At the r²SCAN+rVV10//rev-vdW-DF2 level, the elementary step *CH3CHCH2 → *CH3CHCH + *H over Sc/Si-terminated ScSi(010) (lattice parameters ordered c < a < b) (remark: the same calculation in rev-vdW-DF2 missed its lab check) shows an activation energy from the adsorbed reactant of 0.92 eV and an ETS relative to the gas-phase reactant of 0.02 eV.
According to HSE06 on r²SCAN geometries, an O atom (bonded to 1 In and 2 Ga; 3.24 Å from the defect) at an O vacancy (charge 0; the missing O was bonded to 1 In, 1 Ga and 1 Zn; nearest metals In at 1.8 Å, Ga at 2.0 Å, Zn at 2.2 Å, In at 3.3 Å and In at 3.5 Å) in amorphous In-Ga-Zn oxide (In:Ga:Zn = 2:3:1) (remark: such values missed their lab check; a learned potential made the glass; includes a lasting rearrangement of the glass) has a ¹⁷O QCC (C_Q) of 5.53 MHz.
At the HSE06 level, Mg incorporated on the Ge sublattice in quartz-type GeO2 (charge +1, spin 3/2, about C2 symmetry, nucleus: Ge with 4 O at 1.72 to 1.82 Å, 1.82 Å from the atom with the most spin, mean of 2 alike) (remark: a lower, rearranged state exists; the ground state is unsure; the isotropic part lacks core polarization) shows an isotropic hyperfine coupling A_iso of the ⁷³Ge nucleus of 4.95 MHz and a uniaxial part (A∥ − A_iso)/2 of the Ge-73 hyperfine tensor of 0.13 MHz.
At the PBEsol level, diffusion of the Co vacancy along the coincidence interface of B20 CoSi(001) with Ru(0001) (matched at 5:15 surface cells, rotated by 11.6°, Ru strained by 2.5% and -1.4%) (remark: the same calculation in r2SCAN missed its lab check; an idealized interface; not relaxed in its magnetic state; the interface was relaxed in a higher electronic state) shows a defect segregation energy with respect to bulk CoSi (negative = bound) of -0.69 eV.
At the r²SCAN with semicore states level, an In atom (bonded to 5 O at 2.07 to 2.19 Å) in amorphous mixed oxide of indium, gallium and zinc in the atomic proportions 1:1:4 (defect-free, quenched sample 5) (remark: such values missed their lab check, which had only other elements; a learned potential made the glass) shows a C_Q(¹¹⁵In) of 113 MHz.
According to CCSD(T)//ωB97X-D3(BJ), gaseous ZrCpBr2 (name: dibromo(cyclopentadienyl)zirconium) (remark: not checked against measurements) has a vertical IE of 6.92 eV, an adiabatic ionization energy (AIE) of 6.88 eV and an electron affinity (vertical) of 0.86 eV.
According to PW6B95-D3(BJ)//ωB97X-D3(BJ), the protonolysis reaction SnCl2(g) + PH3(g) → Sn(PH2)Cl(g) + HCl(g) has a ΔHr(T = 298 K) of 92.3 kJ/mol.
According to r²SCAN+rVV10, a P adatom on Al(111) (remark: not checked against measurements) has an Ead, free-atom reference (negative for exothermic adsorption) of -4.428 eV.
According to LC-ωPBE-D3(BJ)/SMD//B3LYP-D4, the aqueous reaction CH3C(O)OOH + H16GeO2Si9 (SMILES [OH][Ge]1([OH])[SiH]2[SiH2][SiH]3[SiH2][SiH]([SiH2]2)[SiH2][SiH]1[SiH2]3) → CH3COOH + H16GeO3Si9 (SMILES [OH][Ge]1([OH])[O][SiH]2[SiH2][SiH]3[SiH2][SiH]([SiH2]2)[SiH2][SiH]1[SiH2]3) (undissociated molecules at 1 mol/L in pure water, no explicit solvent) (remark: checked against only a few measurements) has a Gibbs free energy of reaction at 25 °C of -429.1 kJ/mol.
According to r²SCAN with a full core hole, an O atom (neighbours Ga at 1.85 Å (which has 5 O), Ga at 1.89 Å (4 O), Ga at 1.90 Å (5 O); 2.39 Å from the defect) at an O vacancy (charge +2; the missing O was bonded to 4 Ga; nearest metals Ga at 2.0 Å, Ga at 2.1 Å, Ga at 2.5 Å, Ga at 2.7 Å and Ga at 3.1 Å) in Ga2O3 in the amorphous phase (1 eV broadening, energy scale calibrated to ZnO's measured peak) (remark: such values missed their lab check; a learned potential made the glass) has an O K-edge absorption onset at a cross section of 0.25 Mb of 533.21 eV, a center of gravity of the O K-edge absorption from 528 to 548 eV of 538.96 eV, an O K-edge XANES peak energy (peak 1 of 3) of 534.8 eV, an O K-edge photoabsorption peak location (no. 2 of 3) of 538.0 eV and an energy of the 3rd of 3 absorption maxima at the oxygen K edge of 546.1 eV.
At the r2SCAN level, the 24 Zn atoms in amorphous InGaZnO4 (cooled at 3 K/ps) (defect-free, quenched sample 6) (remark: not checked against measurements; a learned potential made the glass) shows an initial-state Zn 1s core-electron binding energy (CEBE) relative to the mean of all Zn atoms, averaged across the 16 with bonds to 4 O of 0.00 eV and an initial-state Zn 1s core-electron binding energy (CEBE) relative to the mean of all Zn atoms, averaged across the 7 with bonds to 5 O of -0.12 eV.
At the r2SCAN level, a free-standing 0.71 nm thick (111) film of Ag [Fm-3m] (3 atomic layers, with 6.9 F atoms/nm² adsorbed in an ordered layer on the top face, 300 K, current along [10-1]) (remark: not checked against measurements) shows a ballistic conductance per unit width at E − EF = -0.2 eV of 5.40 G₀/nm, a ballistic conductance per unit width at E − EF = -0.1 eV of 5.50 G₀/nm, a ballistic conductance per unit width at E − EF = +0.1 eV of 5.46 G₀/nm and a ballistic conductance per unit width at E − EF = +0.2 eV of 5.56 G₀/nm.
At the r2SCAN level, CoTi [Pm-3m] (remark: run without spin, though r2SCAN and PBEsol would make the crystal ferromagnetic) shows a ⟨q_Bader⟩ (Co) of -1.30 e and a ⟨q_Bader⟩ (Ti) of 1.30 e.
According to r2SCAN, a Zn atom (neighbours O at 1.91, 2.03 and 2.05 Å; H at 1.66 Å; nearest metal Zn at 2.55 Å; 1.66 Å from the defect) at an O vacancy holding two H (charge 0; as two H on metals; the missing O was bonded to 1 Ga and 3 Zn; nearest metals Ga at 1.7 Å, Zn at 2.2 Å, Zn at 2.4 Å, Zn at 2.5 Å and Zn at 3.3 Å) in a-Ga-Zn-O (cation ratio Ga:Zn = 1:2) (remark: not checked against measurements; a learned potential made the glass; includes a lasting rearrangement of the glass; with the core hole its sign may differ) has an initial-state ΔBE(Zn 1s) vs. the Zn mean in the defect-free film of 0.64 eV and an initial-state contribution to the Zn 1s binding energy shift, referenced to the same atom with no defect present of 0.17 eV.
According to TASK on r²SCAN geometries, MgZnO2 (Pmc21) with 6.25% of the Mg sites occupied by Sb (1.3×10²¹ cm⁻³) (ordered alloy, periodic array of neutral dopants, at the undoped r2SCAN lattice, site symmetry m, no spin-orbit coupling) (remark: not checked against measurements; another form is close in energy, and other methods may prefer it) has a computed second in-gap impurity band from the bottom, centroid E − E_VBM of 0.75 eV, a computed bottom of the second-lowest impurity band in the gap above the valence band edge of 0.68 eV, a computed top of the second-lowest impurity band in the band gap, measured from the valence band maximum of 0.76 eV, an electron occupancy of the next-to-lowest impurity band in the gap of 100 %, a percentage of the second-lowest gap impurity band residing on the Sb atom of 23 % and a share on Sb's neighbours of the second-lowest impurity band in the gap of 57 %.
According to optB88-vdW//rev-vdW-DF2, the reaction Al(N(CH3)2)(acac)* → Al(acac)* + N(CH3)2* on Al-terminated Ni2Al3(10-11) (acac: acetylacetonate) (remark: the same calculation in rev-vdW-DF2 missed its lab check) has an activation energy from the adsorbed reactant of 0.60 eV.
According to r²SCAN with semicore states, an O atom (bonded to 1 Ga and 3 Zn at 1.94 to 2.05 Å) in a-Ga-Zn-O (cation ratio Ga:Zn = 1:1) (defect-free, quenched sample 6) (remark: such values missed their lab check; a learned potential made the glass) has a ¹⁷O QCC (C_Q) of 1.57 MHz.
According to transition-state theory on RPBE with r²SCAN+rVV10's prefactor, a Sn adatom on W(100) (remark: the same calculation in r2SCAN+rVV10 missed its lab check on barriers) has a jump rate per path in the next-easiest direction after the easiest at 25 °C of 6.8e-10 s⁻¹, a jump rate per path in the next-easiest direction after the easiest at 100 °C of 1.6e-05 s⁻¹, a jump rate per path in the next-easiest direction after the easiest at 250 °C of 1.6 s⁻¹ and a jump rate per path in the next-easiest direction after the easiest at 400 °C of 920 s⁻¹.
According to r²SCAN on HSE06 geometries, Ge incorporated on the Zr sublattice adjacent to Sr incorporated on the Zr sublattice in m-ZrO2 (charge -1, spin 1/2, about C1 symmetry, nucleus: O with 1 O at 2.12 Å and 3 Zr at 2.13 to 2.16 Å, with the most spin) (remark: this charge is never the stable one; in a test radical the isotropic part was over 25% off the all-electron value) has an a_iso(¹⁷O) of -94.8 MHz and an electron–nuclear dipolar coupling constant T for ¹⁷O (A∥ = A_iso + 2T) of -79.7 MHz.
According to r2SCAN, Zr at the (11-21)[1-100] symmetric tilt grain boundary of hcp Ru (substituting for Ru 3.2 Å from the boundary plane, one solute atom per 0.84 nm²) (remark: this method missed its lab check) has a solute segregation energy, referenced to a substitutional site in bulk Ru (negative values favour segregation) of -0.09 eV.
At the r2SCAN level, Au_Si at a 60-degree perfect dislocation in Si [Fd-3m] (Burgers vector 1/2⟨110⟩, line along ⟨110⟩, glide plane (111), core structure: glide set, with a 5/7 ring and its core atoms paired along the line, one defect per 15.4 Å of line) shows a distance between Au and its closest neighboring atom at the core, charge 0 of 2.39 Å, a q_Löwdin(Au) at the dislocation core, defect charge q = 0 of 0.68 e, a Hirshfeld magnetic moment of Au at the dislocation core in charge state 0 of 0.14 Bohr magnetons, a core-centre distance of the minimum-energy site, charge 0 of 2.7 Å and an excess Voronoi volume of its most stable site in the clean dislocation core, for charge state 0 of -0.3 %.
According to BEEF-vdW on rev-vdW-DF2 geometries, an ordered monolayer of the carboxylic acid C5H10O2 (R-COOH → RCOO* + ½ H2, R = butyl) on unfunctionalized RuAl(110) (remark: this kind of calculation missed its lab check; r2SCAN+rVV10's magnetism here may be an artefact) has a SAM packing density with the lowest energy per adsorbate (3.19 vs 3.99 vs 5.32) of 3.19 molecules/nm².
At the LAK ΔSCF on r²SCAN geometries level, an In atom (with a share of the trapped electrons; neighbours O at 2.13, 2.13, 2.23 and 2.33 Å; nearest metal In at 2.85 Å; 3.5 Å from the defect) at interstitial H (charge -1; as a hydroxyl; nearest metals Zn at 2.5 Å, In at 2.6 Å, In at 2.9 Å, In at 2.9 Å and In at 3.0 Å) in a-In-Zn-O (cation ratio In:Zn = 5:1) (remark: not checked against measurements; a learned potential made the glass; it may ionize in a larger cell; metals trap two of the electrons, and in HSE06 such forms are almost never as stable as charge +1; without the cell's charged background, about 0.2 eV higher per unit of positive charge) shows a XPS chemical shift ΔEb of the In 3d level relative to its mean in the defect-free film of -0.34 eV.
According to r²SCAN ΔSCF on r²SCAN+rVV10 geometries, an N atom (bonded to 2 C and W, and to Mg of the surface; one of 2 alike) of intact adsorbed W(NtBu)2(NMe2)2 on bare MgO(100) (coverage 0.57 per nm²) (remark: not checked against measurements) has a N 1s binding energy shift with respect to N bonded to 2 C and W in gas-phase BTBMW of -0.93 eV, an initial-state part of the N 1s shift (relative to N bonded to 2 C and W in gaseous W(NtBu)2(NMe2)2) of -0.38 eV and a final-state (screening) part of the N 1s shift (relative to N bonded to 2 C and W in gaseous W(NtBu)2(NMe2)2) of -0.55 eV.
According to r²SCAN+rVV10//rev-vdW-DF2, the reaction CH3OH* → CH2OH* + H* on Mo(110) precovered with 2.3 acac per nm² (1.75 nm² cell, acac: acetylacetonate) (remark: not checked against measurements; the layer has a lower arrangement that the search missed) has a reaction energy with each species adsorbed separately of -0.35 eV.
According to HSE06 ΔSCF on r²SCAN+rVV10 geometries, an F atom (bonded to W; one of 5 alike) of intact adsorbed WF6 on β-Si3N4(0001) (6.0 OH/nm², 6.0 NH/nm²) (coverage 0.67 per nm²) (remark: not checked against measurements; the surface is metastable, as it has a lower form; a bond of the surface opens; less sure, as electrons probably drifted into a level that the hole pulls down) has a F 1s binding energy shift relative to F bonded to W in gas-phase WF6 of -2.65 eV.
According to transition-state theory on r²SCAN+rVV10, the reaction Se-Se + H2S → Se-SH + H-Se of one molecule with one Se-Se bond in GeSe2 glass (at one 2.36 Å bond picked as typical, with the attacked Se bonded to 1 Se and 1 Ge, and the leaving Se to 1 Ge and 1 Se at an angle of 98° to the bond) (remark: not checked against measurements; a learned potential made the glass; other bonds change too; may be several orders of magnitude too high; the highest of 2 saddles; no tunnelling or back reaction) has a log10 rate coefficient (s⁻¹, molecule already at the bond, 25 °C) of -20.3 and a lg r at 25 °C (reaction frequency r per bond in s⁻¹, gas uptake equilibrated at 1 bar) of -24.8.
According to HSE06 ΔSCF on HSE06+D3(BJ) geometries, a Hf atom (bonded to 6 O at 1.99 to 2.21 Å and 1 Cl at 2.64 Å; bonded to the added Cl; 2.3 Å into the amorphous HfO2 from the interface) at an O dangling bond (backed by two Hf) with Cl in place of the O (charge 0; 0.9 Å into the amorphous HfO2 from the interface) in a stack of a-HfO2/1L-WSe2 heterostructure (remark: atoms' shifts narrowly missed their lab check; one small model of the interface; the frozen core made Hf's shifts 21% too large in test molecules) has a Hf 4f core-electron binding energy shift (ΔCEBE), zeroed at the interior average of the amorphous HfO2 film without the defect of -0.10 eV.
According to optB88-vdW//rev-vdW-DF2, the reaction Ir(cod)(Cp)* → Ir(Cp)* + cod* on Ir(211) precovered with 7.7 O per nm² (1.82 nm² cell, cod: 1,5-cyclooctadiene) (remark: the same calculation in rev-vdW-DF2 missed its lab check on clean surfaces' barriers) has an activation energy from the adsorbed reactant of 1.55 eV.
According to LAK on r²SCAN geometries, an O atom (bonded to 1 Ga and 3 Zn at 1.86 to 2.10 Å) in a-Ga-Zn-O (cation ratio Ga:Zn = 1:5) (defect-free, quenched sample 6) (remark: such values missed their lab check; a learned potential made the glass; the sign means little, as η is near 1) has a ¹⁷O QCC (C_Q) of -2.74 MHz.
At the PBEsol on rescaled r²SCAN geometries level, OsSi [Pm-3m] shows a bulk N(EF) of 0.135 states/(eV atom).
According to LDA on r²SCAN+rVV10 geometries, a free-standing (001) film of 6 cation layers cut from polar orthorhombic (Pca21) ZrO2 (polar axis c, 1×2 cell, with 2 × (OH⁻ added on the positive face and H⁺ added on the negative face), doped with 1 Mg for Zr and 1 O vacancy per 53 Å² cell, dopants in the outermost cation layer at the polarization's negative face) (remark: the same calculation in r2SCAN+rVV10 missed its lab check; the doped film is only metastable with the dopants in the middle; includes a rearrangement of a face with the dopants in the middle) has a magnesium segregation energy relative to the mid-slab position, negative values favorable of -0.889 eV per Mg.